Simulation summary

rutile TiO2, Pd_{Ti} center, charge -2, spin 1, about D2h symmetry, nucleus: Ti with 6 O at 1.86 to 2.00 Å, 3.57 Å from the atom with the most spin, mean of 4 alike
functional: r2SCAN on HSE06 geometries
remark: not checked against measurements
nuclear quadrupole coupling constant C_Q of ⁴⁷Ti: -27.9 MHz

ordered Hf0.5Zr0.5O2 (#7), (Ti_{Hf} + N_{O}) complex, polar orthorhombic phase, Hf and Zr in alternate (001) planes, charge 0, spin 1/2, on the O site with 2 Hf and 1 Zr at a mean 2.11 Å, about C1 symmetry, nucleus: Ti with 1 N at 1.94 Å and 6 O at 2.02 to 2.32 Å, part of the defect, 1.94 Å from the atom with the most spin
functional: HSE06 hybrid DFT
remark: not checked against measurements; this charge is never the stable one
nuclear quadrupole coupling constant C_Q of ⁴⁷Ti: 32.1 MHz
nuclear quadrupole coupling asymmetry η: 0.83